| formula | space group | case | functional | strain energy per atom [meV atom⁻¹] | mean in-plane normal stress in the tension-positive convention [GPa] |
|---|---|---|---|---|---|
| cristobalite-type BPO4 | I-4 | +1% biaxial strain in the (100) plane | PBEsol+D3 | 1.363 | 2.209 |